Calculated properties

Compound; Case; Functional; Remark; Result
an O vacancy with added H near the interface of amorphous HfO2 on amorphous InGa3Zn2O8; 0.7 Å into the amorphous InGa3Zn2O8 from interface 1; HSE06; "one site in one model; a nearby site is lower; a lower state of another sort isn't counted; a lower structure may be missing; the passivant doesn't stay bonded at the defect; not checked against measurements"; hydrogen binding energy (positive when bound, relative to the free atom) for a charge-conserving reaction at q = +2 1.55 eV
W replacing Ga, with added H, close to the interface of the a-SiO₂/a-InGaZnO₄ heterostructure, model no. 2; 4.0 Å into the amorphous InGaZnO4 from interface 1; HISS; "one site in one model; includes a wider rearrangement of the stack; an unsure charge correction; not checked against measurements"; "E_b(H) at E_F = E_V of a-InGaZnO₄ (vs. free H atom, E_b > 0 means bound) 5.24 eV; binding energy with respect to atomic H (positive = exothermic binding) at E_F = E_V + E_g/2 of amorphous InGaZnO₄ 3.46 eV; energy released on binding a free H atom, with the Fermi level at the conduction-band minimum of amorphous InGaZnO₄ 1.69 eV"
Al_In + H near the a-Al₂O₃/bixbyite-In₂O₃(001) interface; 6.6 Å into the bixbyite In2O3 from interface 1; HISS; "one site in one model; not checked against measurements"; "hydrogen binding energy (positive when bound, relative to the free atom) for a charge-conserving reaction at q = +1 4.91 eV; binding energy relative to an isolated H atom with the Fermi level at midgap of bixbyite In₂O₃ (positive = bound) 4.12 eV; binding energy with respect to free atomic hydrogen for a Fermi level at the conduction-band edge of bixbyite-type In₂O₃ (positive means favourable) 2.35 eV"
Al on Zn's site with added H near the interface of amorphous HfO2 on amorphous InGaZn4O7; 6.8 Å into the amorphous InGaZn4O7 from interface 1; HISS; "one site in one model; not checked against measurements"; "E_b(H) at E_F = E_V of a-InGaZn₄O₇ (vs. free H atom, E_b > 0 means bound) 5.27 eV; binding energy with respect to atomic H (positive = exothermic binding) at E_F = E_V + E_g/2 of amorphous InGaZn₄O₇ 3.57 eV; energy released on binding a free H atom, with the Fermi level at the conduction-band minimum of amorphous InGaZn₄O₇ 1.87 eV"
O-deficient site (V_O) with added H close to the a-HfO₂/a-In₃GaZn₂O₈ interface; 0.5 Å into the amorphous In3GaZn2O8 from interface 2; r2SCAN; "one site in one model; the defect moves or rebonds away from this site; a lower structure may be missing; the passivant doesn't stay bonded at the defect; includes a wider rearrangement of the stack; not checked against measurements"; "E_b(H) at E_F = E_V of a-In₃GaZn₂O₈ (vs. free H atom, E_b > 0 means bound) 3.98 eV; binding energy with respect to atomic H (positive = exothermic binding) at E_F = E_V + E_g/2 of amorphous In₃GaZn₂O₈ 3.39 eV; energy released on binding a free H atom, with the Fermi level at the conduction-band minimum of amorphous In₃GaZn₂O₈ 2.80 eV"
O-deficient site (V_O) with added H close to the a-Al₂O₃/a-InGaZnO₄ interface; 0.4 Å into the amorphous Al2O3 from interface 2; HISS; "one site in one model; includes a wider rearrangement of the stack; not checked against measurements"; hydrogen binding energy (positive when bound, relative to the free atom) for a charge-conserving reaction at q = +1 3.89 eV
carbon dangling bond (three silicon neighbors) with added hydrogen near the interface between SiO₂ and the (112̄0) face of 4H-SiC; 0.9 Å into the 4H-SiC from interface 1; r2SCAN; "one site in one model; a lower structure may be missing; the same calculation in HSE06 missed its lab check"; "hydrogen binding energy (positive when bound, relative to the free atom) for a charge-conserving reaction at q = 0 4.41 eV; binding energy with respect to free atomic hydrogen (positive when bound) for E_F at the valence band edge of 4H-SiC 4.41 eV; E_b vs. free H atom (E_F = E_v + E_g/2 in 4H-SiC, > 0 if bound) 4.41 eV; binding energy with respect to free atomic hydrogen for a Fermi level at the 4H-SiC conduction-band edge (positive means favourable) 3.30 eV"
Si dangling bond (backed by three O) with added H near the interface of SiO2 on Si(001) (model 4); 3.3 Å into the amorphous SiO2 from interface 1; r2SCAN; "one site in one model; its depth differs with its charge; a lower structure may be missing; the same calculation in HSE06 missed its lab check"; "H binding energy with respect to the isolated atom, Fermi energy at the valence-band edge of Si (positive if binding is favourable) 3.77 eV; E_bind (isolated H atom reference, E_F = E_V + E_g/2 of Si, > 0 if bound) 4.15 eV"
substitutional Sn on an Zn site with added H near the amorphous Al₂O₃/amorphous InGaZn₄O₇ interface; 6.8 Å into the amorphous InGaZn4O7 from interface 1; HSE06; "one site in one model; not checked against measurements"; "hydrogen binding energy (positive when bound, relative to the free atom) for a charge-conserving reaction at q = +2 1.69 eV; E_b(H) at E_F = E_V of a-InGaZn₄O₇ (vs. free H atom, E_b > 0 means bound) 4.73 eV; binding energy with respect to atomic H (positive = exothermic binding) at E_F = E_V + E_g/2 of amorphous InGaZn₄O₇ 3.49 eV; energy released on binding a free H atom, with the Fermi level at the conduction-band minimum of amorphous InGaZn₄O₇ 2.42 eV"
Ti on In's site with added H near the interface of amorphous Al2O3 on amorphous In3GaZn2O8; 2.3 Å into the amorphous In3GaZn2O8 from interface 1; HISS; "one site in one model; not checked against measurements"; "E_b(H) at E_F = E_V of a-In₃GaZn₂O₈ (vs. free H atom, E_b > 0 means bound) 5.82 eV; binding energy with respect to atomic H (positive = exothermic binding) at E_F = E_V + E_g/2 of amorphous In₃GaZn₂O₈ 4.22 eV; energy released on binding a free H atom, with the Fermi level at the conduction-band minimum of amorphous In₃GaZn₂O₈ 2.63 eV"
substitutional Sn on an Ga site with added H near the amorphous HfO₂/amorphous InGaZnO₄ interface; 6.2 Å into the amorphous InGaZnO4 from interface 1; HSE06; "one site in one model; not checked against measurements"; "hydrogen binding energy (positive when bound, relative to the free atom) for a charge-conserving reaction at q = +1 1.66 eV; E_b(H) at E_F = E_V of a-InGaZnO₄ (vs. free H atom, E_b > 0 means bound) 5.19 eV; binding energy with respect to atomic H (positive = exothermic binding) at E_F = E_V + E_g/2 of amorphous InGaZnO₄ 3.88 eV; energy released on binding a free H atom, with the Fermi level at the conduction-band minimum of amorphous InGaZnO₄ 2.57 eV"
a Si dangling bond (backed by two Si and one O) with added H near the interface of HfO2/SiO2 on Si(001); 0.5 Å into the Si from interface 4, the lower (001) face of Si against SiO2; r2SCAN; "one site in one model; a lower structure may be missing; the same calculation in HSE06 missed its lab check"; "hydrogen binding energy (positive when bound, relative to the free atom) for a charge-conserving reaction at q = 0 3.65 eV; H binding energy with respect to the isolated atom, Fermi energy at the valence-band edge of Si (positive if binding is favourable) 3.65 eV; E_bind (isolated H atom reference, E_F = E_V + E_g/2 of Si, > 0 if bound) 3.65 eV; E_bind (isolated H atom reference, E_F = E_CBM(Si), > 0 if bound) 3.65 eV"
Ge dangling bond (backed by two Si and one Ge) with added H near the interface of SiO2 on relaxed Si0.5Ge0.5(001); 0.9 Å into the Si0.5Ge0.5 from interface 1; r2SCAN; "one site in one model; a lower structure may be missing; the same calculation in HSE06 missed its lab check"; "hydrogen binding energy (positive when bound, relative to the free atom) for a charge-conserving reaction at q = 0 3.30 eV; hydrogen binding energy referenced to the free atom (Fermi energy at the Si₀.₅Ge₀.₅ valence-band maximum, positive if favourable) 3.30 eV; H binding energy E_b (free-atom reference, positive if bound, E_F at Si₀.₅Ge₀.₅ midgap) 3.09 eV; H binding energy relative to the gas-phase atom (positive when bound, electron chemical potential at the Si₀.₅Ge₀.₅ CBM) 2.79 eV"
a Ga dangling bond (backed by two As and one O) with added H near the interface of Al2O3 on cation-terminated In0.5Ga0.5As(001); 0.3 Å into the In0.5Ga0.5As from interface 2, the lower cation-terminated (001) face of In0.5Ga0.5As against Al2O3; HISS; "one site in one model; a lower structure may be missing; not checked against measurements"; "hydrogen binding energy (positive when bound, relative to the free atom) for a charge-conserving reaction at q = 0 3.14 eV; hydrogen binding energy referenced to the free atom (Fermi energy at the In₀.₅Ga₀.₅As valence-band maximum, positive if favourable) 1.75 eV; H binding energy E_b (free-atom reference, positive if bound, E_F at In₀.₅Ga₀.₅As midgap) 2.17 eV; H binding energy relative to the gas-phase atom (positive when bound, electron chemical potential at the In₀.₅Ga₀.₅As CBM) 2.59 eV"
Si dangling bond (backed by three N) with added H near the interface of SiO2 on Si3N4 (model 2); 2.4 Å into the amorphous Si3N4 from interface 2; r2SCAN; "one site in one model; a lower structure may be missing; not checked against measurements"; "hydrogen binding energy (positive when bound, relative to the free atom) for a charge-conserving reaction at q = 0 4.08 eV; E_b(H) at E_F = E_V of a-Si₃N₄ (vs. free H atom, E_b > 0 means bound) 3.67 eV; binding energy with respect to atomic H (positive = exothermic binding) at E_F = E_V + E_g/2 of amorphous Si₃N₄ 4.08 eV; energy released on binding a free H atom, with the Fermi level at the conduction-band minimum of amorphous Si₃N₄ 2.50 eV"